crystal; space group; functional; result
La2Os2I; P63/mmc; r2SCAN+rVV10; E_form -0.66 eV/atom
BaMg2Sb2; P-3m1; r2SCANh; net spin moment 0.00 μ_B/atom
CaCu2O4; I41/a; DFT (PBEsol); density 5.06 g/cc
AgAuS; Cmcm; hybrid DFT (HSE06); calculated bandgap energy 1.01 eV